Calculated properties

| Crystal | Case | Functional | Remark | Result |
|---|---|---|---|---|
| Ru(0001), with a full layer of H in fcc hollows | C atom (in a molecule with no bond to the surface; bonded to 2 H, C and Al; one of 3 alike) of intact adsorbed AlEt3, coverage 0.99 per nm² | RPBE ΔSCF on r2SCAN+rVV10 geometries | not checked against measurements | core-level C 1s binding-energy shift (relative to C bonded to 2 H, C and Al in gaseous AlEt3, after adding the adsorbate-free surface's work function) -1.63 eV |
| Si(100)-(2×1), with one OH and one H on each dimer, and every OH on the same side of the row | C atom (in a molecule with no bond to the surface; bonded to H, C and N; one of 2 alike) of intact adsorbed 1,3-dimethylimidazol-2-ylidene, coverage 0.85 per nm² | r2SCAN ΔSCF on r2SCAN+rVV10 geometries | not checked against measurements; the surface is metastable, as it has a lower form; at best metastable, as a reacted form is lower | core-level C 1s binding-energy shift (relative to C bonded to H, C and N in gaseous IMe) 0.33 eV; initial-state part of the C 1s shift (relative to C bonded to H, C and N in gaseous IMe) 1.40 eV; final-state (screening) part of the C 1s shift (relative to C bonded to H, C and N in gaseous IMe) -1.07 eV |
| hydroxylated (0001) slab of hexagonal La₂O₃ (OH coverage: 10.0 nm⁻²) | C atom (in C6H18HfN3; bonded to 3 H and N; one of 6 alike) of the adsorbed product of the step O-H* + Hf(NMe2)4 → O-Hf(NMe2)3* + HNMe2, adsorbed at an areal density of 0.83/nm² | PBEsol ΔSCF on r2SCAN+rVV10 geometries | not checked against measurements; one of several forms of this termination; the surface is metastable, as it has a lower form; the product may have lower forms; a little less sure, as it converged slowly | C 1s core-level shift (CLS) vs. C bonded to 3 H and N in gas-phase TDMAH, averaged over 8 such atoms -2.03 eV |
| Ir(111) (clean surface) | C atom (in CH2O; bonded to 2 H and O, and to Ir of the surface) of the adsorbed product of the step OMe* → H2C=O* + H* (earlier: OMe is adsorbed alone), adsorbed at an areal density of 0.98/nm² | RPBE ΔSCF on r2SCAN+rVV10 geometries | not checked against measurements; the product may have lower forms | core-level C 1s binding-energy shift (relative to C bonded to 3 H and O in gaseous MeOH, after adding the adsorbate-free surface's work function) -2.68 eV |
| Si0.5Ge0.5(100), with OH on each dimer's Si and H on its Ge, on alternate sides of the row | C atom (bonded to 3 H and N; one of 8 alike) of intact adsorbed Hf(NMe2)4, coverage 0.82 per nm² | HSE06 ΔSCF on r2SCAN+rVV10 geometries | not checked against measurements; one random arrangement of the alloy; at best metastable, as a reacted form is lower | C 1s core-level shift (CLS) vs. C bonded to 3 H and N in gas-phase TDMAH, averaged over 8 such atoms -0.51 eV |
| W(110) (clean surface) | C atom (bonded to 3 H and C; 4.2 Å above the adsorbate-free surface's top heavy atom) of intact adsorbed ZnEt2, adsorbed at an areal density of 0.88/nm² | r2SCAN ΔSCF on r2SCAN+rVV10 geometries | not checked against measurements; at best metastable, as a reacted form is lower; a charge-transfer final state, so the main line may lie higher | ΔBE (C 1s, adsorbate-free surface WF added) vs. C bonded to 3 H and C in DEZn gas -1.15 eV; final-state (screening) part of the C 1s shift (relative to C bonded to 3 H and C in gaseous ZnEt2, after adding the adsorbate-free surface's work function) -1.79 eV |
| clean TiN(100) | C atom (in C2H6Ga; bonded to 3 H and Ga; one of 2 alike) of the adsorbed product of the step GaMe3 → GaMe2* + Me*, adsorbed at an areal density of 0.86/nm² | PBEsol ΔSCF on r2SCAN+rVV10 geometries | not checked against measurements; the program warned about the relaxation's electronic state; the product may have lower forms | work-function-corrected C 1s BE shift (adsorbate-free surface Φ added) relative to C coordinated to 3 H and one Ga in trimethylgallium (TMG) vapor -2.69 eV |
| SiO₂ on a 4H-SiC(112̄0) substrate | C atom (bonded to 4 Si at 1.88 Å; 3.1 Å from the defect's centre; 3.7 Å into the 4H-SiC from the interface) at a C vacancy (charge 0; 6.9 Å into the 4H-SiC from the interface) in a stack | r2SCAN ΔSCF on HSE06 geometries | atoms' shifts narrowly missed their lab check; one small model of the interface | ΔBE(C 1s) vs. the interior average of defect-free 4H-SiC -0.04 eV |